Simulation summary

When Zr substituting for Nb in TaNbO5 in C2/m (1 in 4) is calculated with DFT-PBEsol, the calculated widest gap in the density of states around E_F is 2.005 eV and the calculated energy gap between occupied and unoccupied states is 0.000 eV.
When a neutral F vacancy (4-fold site) in KLi2F3 in I4/mmm (54-atom cell) is calculated with DFT-HSE06, the calculated widest gap in the density of states around E_F is 6.674 eV, the calculated energy gap between occupied and unoccupied states is 1.919 eV, the total magnetization of the cell is 1 μ_B and the max. atomic spin moment m_s is 0.016 μ_B.
When Zn_Ag in YAgS₂ in P3m1, trigonal (site fraction 1/9) is calculated with DFT-PBEsol, the calculated widest gap in the density of states around E_F is 1.935 eV and the calculated energy gap between occupied and unoccupied states is 0.000 eV.
When N_O in HoOH in F4̄3m, cubic (doped with 12.5% nitrogen) is calculated with r²SCAN+SOC, the calculated widest gap in the density of states around E_F is 1.609 eV and the calculated energy gap between occupied and unoccupied states is 0.000 eV.
We ran mBEEF on Sn substituting for Ga (site 4 of 4) in ScGa4Al3N8 in Cm (1 in 8) and found that its calculated widest gap in the density of states around E_F is 2.675 eV and its calculated energy gap between occupied and unoccupied states is 0.000 eV.
We ran DD-r²SCANH on Va_Se (q = 0) in Pb₃S₂Se in P4/mmm, tetragonal (supercell of 24 atoms) and found that its calculated widest gap in the density of states around E_F is 0.436 eV and its calculated energy gap between occupied and unoccupied states is 0.436 eV.
We ran HLE16 on K substituting for Na in NaBH3 in P-1 (1 in 12) and found that its calculated widest gap in the density of states around E_F is 6.201 eV and its calculated energy gap between occupied and unoccupied states is 6.201 eV.
We ran DFT-HSE06 on Se_O (site 3 of 4) in LiHZnCO₄ in Pmn2₁, orthorhombic (site fraction 1/16) and found that its calculated widest gap in the density of states around E_F is 4.360 eV and its calculated energy gap between occupied and unoccupied states is 4.360 eV.